Simulation summary

Formula; System; Functional; Remark; Result
amorphous form of InGaZnO₄; "In atom (bonded to 6 O; 3.84 Å from the defect) at an O vacancy holding two H (charge 0; as two H on metals; the missing O was bonded to 2 In and 1 Ga; nearest metals In at 2.0 Å, Ga at 2.0 Å, In at 2.9 Å, Ga at 3.6 Å and Ga at 3.9 Å)"; LAK on r2SCAN geometries; "such values missed their lab check, which had only other elements; a learned potential made the glass; includes a lasting rearrangement of the glass"; ¹¹⁵In C_Q 277 MHz
amorphous mixed oxide of indium, gallium and zinc in the atomic proportions 4:1:1; In atom (bonded to 6 O at 2.05 to 2.35 Å), defect-free, quenched sample 2; r2SCAN with semicore states; "such values missed their lab check, which had only other elements; a learned potential made the glass; the sign means little, as η is near 1"; ¹¹⁵In C_Q -236 MHz
amorphous mixed oxide of indium, gallium and zinc in the atomic proportions 1:1:2; "In atom (with a share of the trapped electrons; neighbours O at 2.16, 2.19 and 2.20 Å; nearest metal Zn at 2.75 Å; 3.31 Å from the defect) at interstitial H (charge -1; as a hydroxyl; nearest metals Zn at 2.4 Å, Zn at 2.5 Å, Zn at 2.6 Å, In at 2.8 Å and Zn at 3.1 Å)"; HSE06 on r2SCAN geometries; "such values missed their lab check, which had only other elements; a learned potential made the glass; it may ionize in a larger cell; metals trap two of the electrons, and in HSE06 such forms are almost never as stable as charge +1"; "¹¹⁵In C_Q -248 MHz; quadrupolar asymmetry parameter η_Q 0.82"
amorphous form of In₂O₃; "In atom (bonded to 5 O; 2.80 Å from the defect) at interstitial H (charge -1; as H on metal; nearest metals In at 1.9 Å, In at 2.0 Å, In at 2.8 Å, In at 2.8 Å and In at 3.1 Å)"; LAK on r2SCAN geometries; "such values missed their lab check, which had only other elements; a learned potential made the glass; usually not the lowest form at this charge; includes a lasting rearrangement of the glass"; ¹¹⁵In C_Q 334 MHz